Simulation summary

Calculations on B2 CoAl [Pm-3m] with PBE+D2 yield a theoretical band-gap energy of 0.0 eV. As measured, it has a band gap of 0 eV (metallic, no gap).
With HSE06@PBE, we obtain for a sheet of WMo2S4Se2 [Cm] (2 layers) a theoretical band-gap energy of 1.7 eV.